Crystal & Space group & Theory & Result \\
\hline
InMgPt & F$\bar{4}$3m & PET-OMat-S (machine-learned potential) & Voigt–Reuss–Hill shear modulus 16.55 GPa; aggregate Young's modulus Y (VRH) 46.48 GPa; single-crystal elastic constant C11 107.4 GPa; single-crystal elastic constant C12 67.22 GPa; single-crystal elastic constant C44 14.55 GPa; Hill-averaged Poisson ratio 0.404 \\
LaMgPt$_{2}$Zn$_{2}$ & P$\bar{3}$m1 & SevenNet-0 (machine-learned potential) & Voigt–Reuss–Hill shear modulus 15.48 GPa; aggregate Young's modulus Y (VRH) 43.88 GPa; single-crystal elastic constant C11 133.5 GPa; single-crystal elastic constant C12 108.7 GPa; single-crystal elastic constant C13 60.23 GPa; single-crystal elastic constant C33 103.6 GPa \\
Na$_{8}$SSe$_{3}$ & Pm$\bar{3}$m & PET-OMAD-S (machine-learned potential) & Voigt–Reuss–Hill shear modulus 14.77 GPa; aggregate Young's modulus Y (VRH) 37.32 GPa; maximum phonon frequency at Γ (simulation cell) 223.8 cm-1; energy of mixing ΔE$_{mix}$ (reference states: Na$_{2}$S and Na$_{2}$Se, both in space group Fm$\bar{3}$m) 2.740 meV/atom; Hill-averaged Poisson ratio 0.264; polycrystalline longitudinal sound velocity 4.303 km/s \\
Mg2Co3As & R-3m & SevenNet-0 (machine-learned potential) & Voigt–Reuss–Hill shear modulus 44.82 GPa; aggregate Young's modulus Y (VRH) 119.7 GPa; single-crystal elastic constant C11 169.2 GPa; single-crystal elastic constant C12 74.59 GPa; single-crystal elastic constant C13 100.8 GPa; single-crystal elastic constant C33 213.2 GPa \\
Be$_{4}$OSe$_{3}$ & P$\bar{4}$3m & GFN1-xTB (tight binding) & Voigt–Reuss–Hill shear modulus 65.22 GPa; aggregate Young's modulus Y (VRH) 158.8 GPa; maximum phonon frequency at Γ (simulation cell) 652.4 cm-1; Hill-averaged Poisson ratio 0.217; polycrystalline longitudinal sound velocity 6.665 km/s; S-wave velocity of the polycrystalline material 4.006 km/s \\
B$_{2}$CuFeSr & I$\bar{4}$m2 & SevenNet-l3i5 (machine-learned potential) & Voigt–Reuss–Hill shear modulus 41.54 GPa; aggregate Young's modulus Y (VRH) 107.8 GPa; single-crystal elastic constant C11 201.2 GPa; single-crystal elastic constant C12 35.07 GPa; single-crystal elastic constant C13 54.46 GPa; single-crystal elastic constant C33 122.8 GPa \\
Mo$_{2}$NiRh & I4/mmm & PET-OMat-S (machine-learned potential) & Voigt–Reuss–Hill shear modulus 100.9 GPa; aggregate Young's modulus Y (VRH) 265.7 GPa; single-crystal elastic constant C11 303.2 GPa; single-crystal elastic constant C12 219.8 GPa; single-crystal elastic constant C13 196.9 GPa; single-crystal elastic constant C33 344.3 GPa \\
AuInSn & F$\bar{4}$3m & PET-OMAD-S (machine-learned potential) & Voigt–Reuss–Hill shear modulus 7.18 GPa; aggregate Young's modulus Y (VRH) 20.81 GPa; single-crystal elastic constant C11 81.30 GPa; single-crystal elastic constant C12 60.37 GPa; single-crystal elastic constant C44 5.56 GPa; Hill-averaged Poisson ratio 0.449 \\
Ca$_{2}$S$_{3}$Y & P$\bar{3}$m1 & PET-OMat-S (machine-learned potential) & Voigt–Reuss–Hill shear modulus 44.48 GPa; aggregate Young's modulus Y (VRH) 109.5 GPa; single-crystal elastic constant C11 123.7 GPa; single-crystal elastic constant C12 34.57 GPa; single-crystal elastic constant C13 44.66 GPa; single-crystal elastic constant C33 115.1 GPa \\
AuPdPt$_{10}$ & C2/m & EAM (force field) & Voigt–Reuss–Hill shear modulus 56.61 GPa; aggregate Young's modulus Y (VRH) 158.8 GPa; maximum phonon frequency at Γ (simulation cell) 176.5 cm-1; energy of mixing ΔE$_{mix}$ (reference states: Pt$_{5}$Pd and Pt$_{5}$Au, both in space group Cmmm) 1.031 meV/atom; Hill-averaged Poisson ratio 0.403; polycrystalline longitudinal sound velocity 4.110 km/s \\
Ca$_{3}$SSe$_{2}$ & Immm & PET-OMAD-S (machine-learned potential) & Voigt–Reuss–Hill shear modulus 34.89 GPa; aggregate Young's modulus Y (VRH) 85.79 GPa; Hill-averaged Poisson ratio 0.230; polycrystalline longitudinal sound velocity 5.298 km/s; S-wave velocity of the polycrystalline material 3.139 km/s; Debye temperature Θ$_{D}$ from the average sound velocity 357.6 K \\
C$_{3}$Mo$_{2}$W & Cm & PET-MAD-S 1.6 (machine-learned potential) & Voigt–Reuss–Hill shear modulus 181.0 GPa; aggregate Young's modulus Y (VRH) 450.1 GPa; Hill-averaged Poisson ratio 0.243; polycrystalline longitudinal sound velocity 6.992 km/s; S-wave velocity of the polycrystalline material 4.072 km/s; Debye temperature Θ$_{D}$ from the average sound velocity 615.3 K \\